Computed values

r²SCAN gives CaHf7O15 in P-1 an effective hole mass 13° away from the [1−11] direction of 1.4 m0, a mh at 27° to [100] of 4.8 m0 and a mh* (26° from b*) of 7.7 m0.
r²SCAN+rVV10 predicts that Li4Pm3Te8Tm in R-3m has a mh (∥ ab) of 1.4 m0 and a c-axis hole effective mass of 0.25 m0.
r²SCAN+rVV10 predicts that Cl5Cs2SeTa in I4mm has a mh (∥ ab) of 2.2 m0 and a c-axis hole effective mass of 1.4 m0.
r²SCAN+rVV10 predicts that C10H18N8S2 in C2/c has a hole effective mass at 15° from the normal to the ab plane of 5.5 m0, a mh at 15° to [100] of 16 m0 and a hole effective mass along [010] of 21 m0.
r²SCAN+rVV10 predicts that Br6S2Sn5 in C2/m has a hole effective mass along the a axis of 0.54 m0, a hole effective mass along [010] of 1.9 m0 and a hole effective mass perpendicular to the ab plane of 9.8 m0.
r²SCAN predicts that Na3Sc3Se8Zr in R-3m has a mh (∥ ab) of 0.38 m0 and a c-axis hole effective mass of 7.5 m0.
r²SCAN+rVV10 predicts that CsRuS2 in C2/m has a hole effective mass at 10° from the normal to the ab plane of 2.6 m0, a hole effective mass along [010] of 3.3 m0 and a mh at 10° to [100] of 7.2 m0.
r²SCAN predicts that CuSeO4 in Pnma has a hole effective mass along [010] of 4.2 m0, a c-axis hole effective mass of 6.3 m0 and a hole effective mass along the a axis of 16 m0.
r²SCAN gives La11O24Y5 in C2 a mh at 17° to the (100) plane normal of 1.9 m0, a hole effective mass along [010] of 2.4 m0 and an effective mass of holes at 17° to the c-axis of 2.7 m0.
r²SCAN+rVV10 predicts that Al2BiSb in I-42d has a mh (∥ ab) of 0.36 m0 and a c-axis hole effective mass of 0.35 m0.
r²SCAN+rVV10 predicts that AgBaISe in R-3m has a mh (∥ ab) of 1.7 m0 and a c-axis hole effective mass of 2.3 m0.
r²SCAN+rVV10 gives C4H6ClN3Zn in P2_1/c a c-axis hole effective mass of 5.0 m0, a hole effective mass perpendicular to the bc plane of 49 m0 and a hole effective mass along [010] of 49 m0.
r²SCAN gives potassium neodymium tetraphosphate (KNdP4O12) in P2_1 a hole effective mass along [010] of 3.2 m0, an effective hole mass 6° away from the [10−1] direction of 6.7 m0 and an effective hole mass 11° away from the [101] direction of 26 m0.
r²SCAN predicts that MgPa2O6 in Pnnm has a hole effective mass along the a axis of 0.90 m0, a hole effective mass along [010] of 1.6 m0 and a c-axis hole effective mass of 2.5 m0.
r²SCAN+U predicts that Ba2MnO24Sr6Ti7 in Cmm2 has a hole effective mass along the a axis of 1.8 m0, a hole effective mass along [010] of 1.8 m0 and a c-axis hole effective mass of 2.3 m0.
r²SCAN+rVV10 predicts that Tl2Ca3Br8 in C2/m has an effective hole mass 14° away from the [10−1] direction of 1.4 m0, an effective hole mass 28° away from the [101] direction of 2.4 m0 and a hole effective mass along [010] of 3.9 m0.